Simulation summary

silver copper indium telluride AgCuIn2Te4 [#121], at 300 K
functional: r2SCAN+rVV10
lattice thermal conductivity: 3.0 W/(m K)
isotopically pure lattice thermal conductivity: 3.0 W/(m K)
lattice thermal conductivity in 100 nm grains: 1.6 W/(m K)
lattice thermal diffusivity: 2.4 mm²/s
isochoric heat capacity: 1.28 MJ/(m³ K)
heat capacity weighted anharmonic linewidth percent of frequency: 2.4

Cs2CoSiO4 [Cmc21], at 300 K
functional: r2SCAN+U
lattice thermal conductivity (a): 1.9 W/(m K)
lattice thermal conductivity (b): 0.71 W/(m K)
lattice thermal conductivity (c): 1.2 W/(m K)